Simulation summary

We ran PBEsol on Al-substituted polar orthorhombic Hf0.5Zr0.5O2 with Al on 6.25% of cation sites and 1.56% of the O sites vacant to compensate it (single-domain (001) epitaxial film at +2% in-plane biaxial strain, single Hf15Zr15Al2O63 SQS, 1 ∥ long axis, 3 ∥ polarization defined relative to the fluorite phase) (remark: not checked against measurements) and found that its piezoelectric stress constant e33 is -1.77 C m⁻², its piezoelectric stress constant e31 is -2.70 C m⁻², its piezoelectric stress constant e32 is -1.76 C m⁻², its piezoelectric stress constant e15 is -0.58 C m⁻² and its piezoelectric stress constant e24 is 0.79 C m⁻².
When Er-substituted polar orthorhombic HfO2 with Er on 6.25% of cation sites and 1.56% of the O sites vacant to compensate it (single-domain (001) epitaxial film at +2% in-plane biaxial strain, single Hf30Er2O63 SQS, 1 ∥ long axis, 3 ∥ polarization defined relative to the fluorite phase) is calculated with r2SCAN (remark: not checked against measurements), the piezoelectric stress constant e33 is -2.00 C m⁻², the piezoelectric stress constant e31 is -3.38 C m⁻², the piezoelectric stress constant e32 is -1.89 C m⁻², the piezoelectric stress constant e15 is -0.66 C m⁻² and the piezoelectric stress constant e24 is 0.34 C m⁻².
We ran r2SCAN on Mg-substituted polar orthorhombic Hf0.5Zr0.5O2 with Mg on 9.38% of cation sites and 4.69% of the O sites vacant to compensate it (at zero stress, single quasirandom Zr15Hf14Mg3O61 supercell without domain walls, tensor axes: 1 long axis, 3 along P (P = 0 in fluorite)) (remark: not checked against measurements) and found that its piezoelectric stress constant e33 is -0.73 C m⁻², its piezoelectric stress constant e31 is -0.15 C m⁻², its piezoelectric stress constant e32 is -0.91 C m⁻², its piezoelectric stress constant e15 is 0.15 C m⁻² and its piezoelectric stress constant e24 is 0.89 C m⁻².
When wurtzite AlN with Sc on 41.7% of the cation sites, with the dopants filling adjacent basal planes in turn (stress-free, Al28Sc20N48 cell, single domain) is calculated with r2SCAN+rVV10, the piezoelectric stress constant e33 is 1.72 C m⁻², the piezoelectric stress constant e31 is -0.53 C m⁻², the piezoelectric stress constant e15 is -0.34 C m⁻² and the e31,f piezoelectric coefficient of a substrate-clamped film is -1.47 C m⁻².